Simulation summary

crystal; space group; case; theory; γ_surf [J m⁻²]
orthorhombic Ga₂Ba₂Se₅; Pbca; (210) face; r2SCAN+rVV10; 0.58
γ-Ni₂SiO₄; -; (311) face; r2SCAN+U; 1.96
trigonal Cu₉K; P-3; (0001) face; r2SCAN+rVV10; 0.21
cubic WNaO₃; Im-3; (301) face; r2SCAN meta-GGA; 1.19